First-principles data

| compound | system | theory | remark | initial-state Ga 1s core-level binding energy shift relative to the Ga average in the defect-free film [eV] | initial-state gallium 1s core-electron binding energy minus that of the same atom without the defect [eV] |
|---|---|---|---|---|---|
| non-crystalline InGaZnO4 | Ga atom (bonded to 4 O; 2.38 Å from the defect) at interstitial H (charge +1; as a hydroxyl; nearest metals Ga at 2.4 Å, Ga at 2.5 Å, In at 2.5 Å, In at 2.6 Å and Zn at 3.3 Å) | r2SCAN meta-GGA | not checked against measurements; a learned potential made the glass; without the cell's charged background, about 0.2 eV higher per unit of positive charge; with the core hole its sign may differ | 0.45 | 0.37 |